Simulation summary

Calculations on TaV2Co5 (100) [I4/mmm] (slab thickness = 7.2 Å) with PBEsol yield a vacuum work function of 4.60 eV. With BLYP, we obtain for PdCu3 (100) [I4/mmm] (slab thickness = 5.5 Å) (remark: doubtful: the k-mesh, or the interpolation on it, may be too coarse) a vacuum work function of 4.25 eV. With mBEEF, we obtain for Ta5WRu4 (101) [P4/mmm] (slab thickness = 9.4 Å) a vacuum work function of 4.33 eV. Calculations on a (100) surface slab of Ti2RuSi2 (≈9-Å-thick layer with the outermost Ti substituted by V, indices in the ordered crystal's lattice basis) with PBEsol yield a vacuum work function of 4.67 eV. With r2SCAN+SOC, we obtain for the (10-10) surface of Zr3C2N [P-3m1] (11.4 Å film) a vacuum work function of 4.11 eV. With HSE06, we obtain for Mg4La2PtPd (010) [Amm2] (slab thickness = 8.5 Å) a vacuum work function of 3.23 eV. With PBEsol, we obtain for Y2Au2Bi (100) [P4/mbm] (slab thickness = 7.9 Å) a vacuum work function of 3.71 eV. With HISS, we obtain for BaCuSnSb (100) [Cmcm] (slab thickness = 11.8 Å) a vacuum work function of 3.40 eV.